Calculated properties

## Al3VN4(10-11) surface (P63/mmc)
DFT (r2SCAN) results
remark: may be polar
γ_surf: 2.4 J m⁻²

## Co6AlGe (P4/mmm)
r2SCAN, from the Fermi surface results
average Drude plasma frequency: 5.89 eV